Computed values

* Cd<sub>3</sub>Zn<sub>2</sub>TeSe<sub>4</sub> (Imm2, No. 44): r²SCAN+rVV10 shear modulus μ 19 GPa, Young's modulus (Y) 51 GPa
* alpha-barium pentafluoroaluminate: r²SCAN E<sub>f</sub> -4.07 eV per atom
* KTi4N5 (R-3m): r²SCAN E<sub>f</sub> -1.62 eV per atom
* BaZnOSe (Cmcm, No. 63): r²SCAN compression modulus 59 GPa
* vanadium monoxide (VO) (Pmmn, No. 59): HSE06 Heyd–Scuseria–Ernzerhof (HSE06) bulk modulus B 181 GPa, modulus of rigidity from HSE06 104 GPa, E (HSE06) 262 GPa
* Ti<sub>2</sub>Ni<sub>3</sub>Zn(11-20) surface (P6<sub>3</sub>/mmc, No. 194): r²SCAN work function Φ 4.19 eV
* NiRhSn<sub>4</sub> (I422, No. 97): r²SCAN average volume per atom 19.2 Å^3/atom
* CaFeO(AsO4) (P-1), neutral Fe vacancy: r²SCAN+U total magnetic moment change ΔM upon vacancy formation 4 μB
* pyrophanite (MnTiO3) (R-3): HSE06 (on a learned potential's structures, which DFT didn't relax again where its forces were small, with any size correction from that potential's own relaxations, and in HSE06's lattice) HSE06-calculated migration energy E<sub>m</sub> for 3D diffusion of H_i 0.635 eV
* Sc2Se2S (C2/m): r²SCAN ρ 4.01 g/cc, energy above the convex hull of competing phases 8 meV per atom, cohesive energy 5.25 eV per atom
* LaMnSbO<sub>6</sub> (P312, No. 149): HSE06 computed energy gap 4.41 eV
* CuSn2 (Fm-3m): r²SCAN compression modulus 72 GPa